DFT results

| formula | symmetry | case | functional | remark | result |
|---|---|---|---|---|---|
| hexagonal La5ZnPb3 | P6_3/mcm, No. 193 | +0.8% isotropic strain within the (0001) plane | PET-OMAD-S (machine-learned potential) | - | strain energy per atom 1.118 meV per atom; direction-averaged in-plane stress σip (positive for tension) 0.728 GPa |
| orthorhombic zinc germanium dinitride | Pna2_1, No. 33 | ε_[100] = +2.25%, uniaxial | SevenNet-l3i5+D3(BJ) (machine-learned potential) | - | strain energy per atom 4.212 meV per atom; σ_uniaxial (tensile > 0) 5.267 GPa |
| In5GaAl2N2P6 | Cm | -2% uniaxial strain along [001] | r2SCAN | - | strain energy per atom 2.770 meV per atom; σ_uniaxial (tensile > 0) -2.138 GPa |
| monoclinic GeSb2SeTe3 | Pm, No. 6 | -1% isotropic strain within the (001) plane | rev-vdW-DF2 | - | strain energy per atom 1.387 meV per atom; direction-averaged in-plane stress σip (positive for tension) -0.744 GPa |
| rhombohedral Sc2InS | R3m, No. 160 | under +1.12% shear between [0001] and [1-100] | MACE-MPA-0 (machine-learned potential) | - | strain energy per atom 0.380 meV per atom; shear component of the stress tensor 0.515 GPa |
| delafossite CuInO2 | R-3m | +1.12% shear strain between [0001] and [11-20] | r2SCAN | - | strain energy per atom 0.101 meV per atom; shear component of the stress tensor 0.212 GPa |
| CsRbPb2Br6 | P4/mmm | +1.2% shear strain between [110] and [001] | r2SCAN | - | strain energy per atom 0.081 meV per atom; shear component of the stress tensor 0.051 GPa |
| monoclinic Pb3Sn3Se4Te2 | C2/m, No. 12 | under +4.5% shear between [010] and [001] | SOGGA | - | strain energy per atom 2.804 meV per atom; shear component of the stress tensor 0.693 GPa |
| trigonal Ga5Al3Te3Se5 | P3m1, No. 156 | under +1.2% shear between [11-20] and [1-100] | MACE-MPA-0+D3(BJ) (machine-learned potential) | - | strain energy per atom 0.305 meV per atom; shear component of the stress tensor 0.305 GPa |
| monoclinic SrCaIrGaO6 | Cm, No. 8 | [001] axis strained by +2%, remaining dimensions unchanged | SevenNet-l3i5 (machine-learned potential) | - | strain energy per atom 3.909 meV per atom; σ_uniaxial (tensile > 0) 5.117 GPa |
| CoPdNi2Si4 | Pm | +3% biaxial strain in the (001) plane | GFN1-xTB (tight binding) | - | strain energy per atom 12.03 meV per atom; direction-averaged in-plane stress σip (positive for tension) 4.463 GPa |
| tetragonal HgTa2O6 | P4_2/mnm, No. 136 | +1.5% isotropic strain within the (001) plane | TM | - | strain energy per atom 3.772 meV per atom; direction-averaged in-plane stress σip (positive for tension) 3.370 GPa |
| Li10Zn4O9 | P42/nmc | +1.5% biaxial strain in the (001) plane | PET-OMat-S (machine-learned potential) | - | strain energy per atom 2.481 meV per atom; direction-averaged in-plane stress σip (positive for tension) 2.659 GPa |
| rhombohedral RaMoF6 | R-3m, No. 166 | -1% isotropic strain within the (11-20) plane | r2SCAN | doubtful: the cells may be in different spin or electronic states, so their differences needn't come from the stated change | strain energy per atom -18.40 meV per atom |
| tetragonal Fe7Al | I4/mmm, No. 139 | +1.2% isotropic strain within the (001) plane | MACE-MPA-0 (machine-learned potential) | - | strain energy per atom 2.253 meV per atom; direction-averaged in-plane stress σip (positive for tension) 2.506 GPa |
| monoclinic Ag5Te2Se | C2/c, No. 15 | -1.2% isotropic strain within the (001) plane | PBEsol | - | strain energy per atom 1.649 meV per atom; direction-averaged in-plane stress σip (positive for tension) -0.868 GPa |